mBJ run on CdI2-type nickel(IV) oxide, +1.6% uniaxial strain along [1-100] finished: calculated Eg (direct) = 2.470 eV
DFT-r2SCAN run on B2AsSb (P-4m2), +1.5% shear strain between [100] and [001] finished: total energy per atom referenced to zero strain = 1.402 meV atom⁻¹, shear stress τ = 1.884 GPa
DFT-PBEsol run on Ag2CdZn3AlGaS8 (P1) finished: directionally averaged hole effective mass (harmonic mean) = 0.503 mₑ, arithmetic mean of the Voigt and Reuss shear moduli = 25.42 GPa, Young's modulus (Voigt–Reuss–Hill average) = 68.31 GPa, ω_max(Γ) of the simulation cell = 435.0 cm-1, E_mix (ref. Ag2CdZn3Ga2S8 and Ag2CdZn3Al2S8, both P1) = 0.318 meV atom⁻¹, isotropic Poisson ratio (VRH) = 0.344
MS0 run on BaNi2Ti2O7 (I4/mmm) (remark: not the ground state; doubtful: it includes the strain energy of another functional's geometry) finished: enthalpy of formation = -2.62 eV atom⁻¹
MACE-MPA-0 (machine-learned potential) run on AuCd (Pnma) (remark: without LO-TO splitting) finished: highest optical phonon frequency at Γ = 136 cm-1
rev-vdW-DF2+U run on Eu2Pd3 (Immm) finished: mean density of states in a window of roughly ±0.2 eV centred on EF = 0.318 states/eV per atom, spin polarisation of the electronic states near the Fermi level = 1.49 %, highest spin magnetic moment among all atomic sites = 6.747 Bohr magnetons
rVV10 run on Ni5AsTe2 (I4/mmm) (remark: without LO-TO splitting) finished: highest optical phonon frequency at Γ = 262 cm-1
DFT-PBEsol run on titanium disilicide (P21/m) finished: mean density of states in a window of roughly ±0.4 eV centred on EF = 0.285 states/eV per atom, ω_max(Γ) of the simulation cell = 465.4 cm-1
HSE12s run on ErOF (P4/nmm) finished: highest spin magnetic moment among all atomic sites = 2.983 Bohr magnetons
DFT-PBEsol run on Ni5Pb (R32), on the lattice of Pd5Pb finished: mean density of states in a window of roughly ±0.2 eV centred on EF = 1.833 states/eV per atom, spin polarisation of the electronic states near the Fermi level = -63.28 %, highest spin magnetic moment among all atomic sites = 0.528 Bohr magnetons
DFT-r2SCAN run on Na2SrPbCl6 (R3), on the lattice of Na2SrPbBr6 finished: softest optical mode frequency at q = 0 (negative if unstable) = 53.35 cm-1, relative permittivity εr (electronic contribution, averaged over directions) = 2.627, polarization-averaged long-wavelength refractive index = 1.621, refractive index difference ne − no = 0.003
DFT-PBEsol run on Mg3Sc4Al (P4/mmm) finished: bulk elastic modulus = 57 GPa